First-principles data

crystal; system; functional; remark; mean travel of the anions relative to the cations [Å]; effective charge of an anion over its travel [e]
ZrO2:(Y,H) in the polar Pca2₁ phase, 6.25% cation-site Y and 3.12% anion-site H; fully relaxed, one Zr30Y2O62H2 SQS, uniform shift-across (SA) switching path through Pbcm, O passing through the cation planes; r²SCAN+rVV10; -; 0.720; -1.94
polar orthorhombic (Pca21) ZrO2 with uncompensated vacancies on 3.12% of the O sites; (111) film at 0% biaxial strain, Zr32O62 cell, uniform polarization reversal through the tetragonal structure; r²SCAN+rVV10; -; 0.614; -1.98
Cd-doped wurtzite ZnO with Cd on 25% of cation sites; ε = -2% (biaxial), (0001) film, Zn36Cd12O48 SQS supercell, collective wurtzite-to-wurtzite inversion via the layered-hexagonal geometry; r²SCAN+rVV10; -; 1.405; -1.95
polar orthorhombic (Pca21) ZrO2 with La on 6.25% of the cation sites and compensating vacancies on 1.56% of the O sites; (001) film at +2% biaxial strain, one quasi-random Zr30La2O63 cell, uniform polarization reversal with oxygen crossing the cation planes, through Pbcm; r²SCAN+rVV10; -; 0.748; -2.08
calcium- and tin-codoped wurtzite AlN, with 16.7% and 16.7% of cation sites occupied, respectively; zero stress, single Al32Ca8Sn8N48 SQS, homogeneous polarization switching via the nonpolar h-BN-like phase; r²SCAN+rVV10; -; 1.213; -3.00
polar orthorhombic (space group No. 29) HfO2 with La on 6.25% of cation sites, compensating V_O on 1.56% and uncompensated V_O on 1.56% of O sites; stress-free, one Hf30La2O62 SQS, homogeneous ferroelectric reversal along the tetragonal-mediated path; r²SCAN+rVV10; the tetragonal structure is distorted; 0.508; -1.87
polar orthorhombic (Pca21) Hf0.5Zr0.5O2 with Lu on 6.25% of the cation sites and compensating vacancies on 1.56% of the O sites; (111) film at -2% biaxial strain, one quasi-random Hf15Zr15Lu2O63 cell, uniform polarization reversal through the tetragonal structure; r²SCAN+rVV10; -; 0.561; -1.97
Ti-doped wurtzite ZnO with Ti on 4.17% of cation sites and charge-compensating vacancies on 4.17% of cation sites; zero stress, single Zn44Ti2O48 SQS, homogeneous polarization switching via the nonpolar h-BN-like phase; r²SCAN+rVV10; -; 1.231; -2.00
ZrO2 in the polar orthorhombic (Pca2₁) phase with anion-site N (3.12%) and compensating vacancies on 1.56% of the O sites; (111) film, biaxial strain of -2%, Zr32O61N2 cell, homogeneous reversal via Pbcm in which oxygen passes through the cation planes; r²SCAN+rVV10; -; 0.706; -2.00
La/Ta co-substituted Pca2₁ HfO2 (La on 6.25% of cation sites, Ta on 6.25% of cation sites); (001)-oriented film at +2% epitaxial strain, biaxial, one Hf28La2Ta2O64 special quasirandom structure, uniform switching through the Pbcm phase, oxygen ions passing through the cation planes; r²SCAN+rVV10; -; 0.747; -2.09
polar orthorhombic (Pca21) HfO2 with Ca on 6.25% of the cation sites and compensating vacancies on 3.12% of the O sites; biaxially strained (0%) (001) film, single Hf30Ca2O62 SQS, coherent polarization reversal through the tetragonal structure; r²SCAN+rVV10; the tetragonal structure is distorted; 0.493; -1.95
polar orthorhombic (Pca21) Hf0.25Zr0.75O2 with Ba on 6.25% of the cation sites and compensating vacancies on 3.12% of the O sites; fully relaxed, one Zr23Hf7Ba2O62 SQS, uniform shift-across (SA) switching path through Pbcm, O passing through the cation planes; r²SCAN+rVV10; -; 0.647; -2.04